Computed values

- CuGaW2O8 in P2: DFT (PBEsol) shortest W nearest-neighbour distance 1.812 Å, maximum first-shell bond length around tungsten 2.043 Å
- double perovskite strontium zinc tungstate in P21/c, monoclinic: DFT (PBE) shortest W nearest-neighbour distance 1.936 Å, maximum first-shell bond length around tungsten 1.938 Å
- W7Ta in C2/m, monoclinic: DFT (PBEsol) shortest W nearest-neighbour distance 2.717 Å, maximum first-shell bond length around tungsten 2.761 Å
- WSnO5 in Pm, monoclinic, +4.5% shear strain between [001] and [010]: DFT (PBEsol) shortest W nearest-neighbour distance 1.800 Å, maximum first-shell bond length around tungsten 2.047 Å